Task: estimate the DFT (r2SCAN) result for the neutral point defect Va$_{Si}$ (next to 4 Si and 4 Ti) in ZrTi$_3$Si$_8$ (space group Amm2) (supercell of 36 atoms).
Answer: density of states within about 0.4 eV of the Fermi energy 0.279 states/eV per atom

Task: estimate the DFT-PBE result for the point defect O$_{C}$ in NbMoCN (space group P3m1) (with 11.1% oxygen).
Answer: density of states within about 0.4 eV of the Fermi energy 0.366 states/eV per atom

Q: What does r2SCAN+D3(BJ)+SOC give for the point defect Al$_{Sn}$ in AgSn$_2$ (space group Fm-3m) (substitution level 1/16) (remark: doubtful)?
A: The density of states within about 0.4 eV of the Fermi energy is 0.458 states/eV per atom.

Task: estimate the DFT-PBE result for the point defect C$_{N}$ in TaMoN$_2$ (space group P-3m1) (with 12.5% carbon).
Answer: density of states within about 0.4 eV of the Fermi energy 0.355 states/eV per atom

Task: estimate the DFT (LDA) result for an orthorhombic nickel germanide(010) slab (3.4 Å thick film).
Answer: density of states within about 0.4 eV of the Fermi energy 0.647 states/eV per atom

Q: What does LAK give for the point defect Sc$_{Zr}$ in ZrReSi (space group P31m) (substitution level 1/9)?
A: The density of states within about 0.4 eV of the Fermi energy is 0.301 states/eV per atom.

Q: What does GFN1-xTB (tight binding) give for Si$_5$C$_3$Ge$_2$ (space group P3m1) (remark: doubtful: it relaxed to a cell whose proportions differ from the given one's by over 8%)?
A: The density of states within about 0.4 eV of the Fermi energy is 0.097 states/eV per atom.

Q: What does DFT (r2SCAN) give for a neutral Si-on-Sn antisite in GeSiCSn (space group P63mc) (32-atom cell)?
A: The density of states within about 0.4 eV of the Fermi energy is 0.067 states/eV per atom.

Task: estimate the DFT-PBE result for NaIn (space group Pm-3m).
Answer: density of states within about 0.4 eV of the Fermi energy 0.504 states/eV per atom

Task: estimate the DFT (LDA) result for a Si_P center in Br2 In1 P2 V1 (space group No. 187) (dopant: Si, 12.5%).
Answer: density of states within about 0.4 eV of the Fermi energy 0.559 states/eV per atom

Task: estimate the DFT (LDA) result for CoAl$_5$ (space group P2/m).
Answer: density of states within about 0.4 eV of the Fermi energy 0.415 states/eV per atom

Q: What does DFT (LDA) give for WTaS$_4$ (space group P-6m2)?
A: The density of states within about 0.4 eV of the Fermi energy is 0.333 states/eV per atom.

Q: What does AM05 give for a neutral Hf vacancy in MgHf (space group R-3m) (32-atom cell)?
A: The density of states within about 0.4 eV of the Fermi energy is 0.823 states/eV per atom.

Task: estimate the DFT-PBEsol result for the point defect Cl$_{S}$ (next to 2 Mo and 1 Re) in MoReS$_2$Te$_2$ (space group Imm2) (substitution level 1/8) (remark: doubtful).
Answer: density of states within about 0.4 eV of the Fermi energy 0.338 states/eV per atom

Q: What does DFT-PBE give for the point defect Cl$_{S}$ (5-fold site) in LiScTaS$_4$ (space group P2/m) (with 25% chlorine)?
A: The density of states within about 0.4 eV of the Fermi energy is 0.380 states/eV per atom.

Q: What does DFT-PBE give for the point defect Ru$_{Os}$ in osmium (Os) (space group P6$_3$/mmc) (substitution level 1/36)?
A: The density of states within about 0.4 eV of the Fermi energy is 0.612 states/eV per atom.

Q: What does DFT-PBE give for the point defect Ta$_{Nb}$ in a sheet of Nb$_2$CS$_2$ (substitution level 1/14) (remark: doubtful)?
A: The density of states within about 0.4 eV of the Fermi energy is 0.267 states/eV per atom.

Q: What does DFT-PBE give for Au (space group Fm-3m)?
A: The density of states within about 0.4 eV of the Fermi energy is 0.291 states/eV per atom.

Q: What does r2SCAN+D4 give for CaMgCuS$_3$ (space group P-62m) (remark: doubtful)?
A: The density of states within about 0.4 eV of the Fermi energy is 0.499 states/eV per atom.

Task: estimate the rVV10 result for NbZr3O8 (space group Pmm2) (remark: doubtful).
Answer: density of states within about 0.4 eV of the Fermi energy 0.299 states/eV per atom

Q: What does MS2 give for TaRuN (space group P4/nmm)?
A: The density of states within about 0.4 eV of the Fermi energy is 0.544 states/eV per atom.

Q: What does DFT-PBEsol give for the neutral point defect Mg$_{Au}$ in Mg$_4$Ag$_3$Au (space group Im-3m) (supercell of 64 atoms)?
A: The density of states within about 0.4 eV of the Fermi energy is 0.282 states/eV per atom.

Q: What does DFT (r2SCAN) give for Pd$_6$ZnHg (space group P-6m2) (remark: doubtful)?
A: The density of states within about 0.4 eV of the Fermi energy is 0.729 states/eV per atom.

Q: What does TPSS give for Pt$_2$GeSi (space group Pm)?
A: The density of states within about 0.4 eV of the Fermi energy is 0.270 states/eV per atom.

Q: What does DFT (r2SCAN) give for δ-MoN (space group P63mc)?
A: The density of states within about 0.4 eV of the Fermi energy is 0.374 states/eV per atom.

Q: What does DFT-PBEsol give for PbGe$_7$ (space group P3m1)?
A: The density of states within about 0.4 eV of the Fermi energy is 0.142 states/eV per atom.

Q: What does DFT-PBEsol give for the point defect C$_{N}$ in HfAlN (space group Pmn2$_1$) (with 25% carbon)?
A: The density of states within about 0.4 eV of the Fermi energy is 0.182 states/eV per atom.

Task: estimate the optB88-vdW result for HfTaCN (space group P1).
Answer: density of states within about 0.4 eV of the Fermi energy 0.257 states/eV per atom

Task: estimate the DFT (LDA) result for the neutral point defect Va$_{Mo}$ in C15 ZrMo$_2$ (space group Fd-3m) (supercell of 24 atoms).
Answer: density of states within about 0.4 eV of the Fermi energy 0.876 states/eV per atom

Task: estimate the DFT (r2SCAN) result for GeSi3C3Sn (space group P3m1).
Answer: density of states within about 0.4 eV of the Fermi energy 0.117 states/eV per atom

Q: What does optB88-vdW give for C substituting for Se in PdTeSe (space group P3m1) (1 in 9)?
A: The density of states within about 0.4 eV of the Fermi energy is 0.501 states/eV per atom.

Task: estimate the DFT-PBE result for NaZnSb (space group P4/nmm) (remark: doubtful).
Answer: density of states within about 0.4 eV of the Fermi energy 0.091 states/eV per atom